Computed values

According to rev-vdW-DF2//r2SCAN+rVV10, the reaction Hf(NMe2)4 → Hf(NMe2)3* + NMe2* (Hf(NMe2)4 = tetrakis(dimethylamido)hafnium) at a full inhibitor layer of methoxytrimethylsilane (bound by SiMe3(OMe) → SiC4H11O* + ½ H2; 2.5 per nm²) on clean Ru(0001) (supercell area of 1.57 nm²) (remark: not checked against measurements; the inhibitors move aside, over an unknown barrier) has an E(adsorbed products) − E(separated reactants) of 0.18 eV.